Calculated properties

Compound; Symmetry; Functional; Remark; Mixing energy relative to VNi6In and NbNi6In in the P4/mmm structure [meV/atom]
NbVNi12In2; I4/mmm; mBEEF; doubtful: it includes the strain energy of another functional's geometry; 2.941